Simulation summary

1. orthorhombic ordered Hf0.25Ti0.75N [Cmmm], +2% equibiaxial strain in (001), other strain components zero: PBE DOS within ~0.2 eV of E_F 0.451 states/eV per atom
2. orthorhombic CoNiB2 [Pmn21]: AM05 DOS within ~0.2 eV of E_F 0.453 states/eV per atom
3. HfVN2 [P-6m2]: r2SCAN DOS within ~0.2 eV of E_F 0.493 states/eV per atom, average band velocity magnitude at E_F 2.955 10⁵ m/s
4. Lu [P63/mmc]: MS2 DOS within ~0.2 eV of E_F 1.552 states/eV per atom, average band velocity magnitude at E_F 3.263 10⁵ m/s